DFT results

r²SCAN predicts that BaNiIn3 (I4mm) has a volume of 25.8 Å³/atom.

r²SCAN predicts that Ag1 Au2 Sb1 (Pmmm, no. 47) has an elastic constant (C44) of 54.3 GPa, an elastic constant (C55) of 16.3 GPa and an elastic constant (C66) of 32.5 GPa.

r²SCAN gives H8 K2 Mg3 (C2/m, no. 12) a field gradient Vzz (K) of -2.05 ×10²¹ V/m², a field gradient's asymmetry (K) of 0.51, a quadrupole coupling size (K) of 2.99 MHz and a highest NQR line (K) of 1.56 MHz.

r²SCAN gives Nb1 Ni6 Zn1 (P4/mmm, no. 123) a width of hyperbolic range of 0.00 eV and a mean interband ε2 from 800 to 2500 nm of 51.